r2SCAN gives an O atom (bonded to 2 In, 1 Ga and 1 Zn; to 1 In, 1 Ga and 1 Zn without the defect; 2.21 Å from the defect) at an O vacancy (charge +2; the missing O was bonded to 1 In, 2 Ga and 1 Zn; nearest metals Ga at 2.2 Å, Ga at 2.2 Å, In at 2.3 Å, Zn at 2.7 Å and In at 3.3 Å) in amorphous form of InGaZnO4 (remark: such values missed their lab check; a learned potential made the glass) a ¹⁷O QCC (C_Q) of -2.81 MHz and an asymmetry parameter of the nuclear quadrupole interaction of 0.80.